Calculated properties

compound  system  functional  remark  result
fcc Cu(111) under a graphene monolayer  89 Å² surface cell  PBEsol + Boltzmann transport  the same calculation in r2SCAN missed its lab check; the layer has no moiré or disorder to scatter from  degree of diffuse electron scattering, 1 - p (0 when purely specular) 0.201; resistivity increase due to surface scattering times film thickness, per surface, for thick films 2.32 μΩ cm nm
fcc Rh(100) surface with one Ti adatom per surface cell  simulation cell covering 116 Å² of surface  PBEsol + Boltzmann transport  the same calculation in r2SCAN missed its lab check  degree of diffuse electron scattering, 1 - p (0 when purely specular) 0.505; resistivity increase due to surface scattering times film thickness, per surface, for thick films 3.38 μΩ cm nm; σ_diff per defect 14.4 Å²; Δ(ρd) at 1 defect/nm², relative to the clean surface 0.96 μΩ cm nm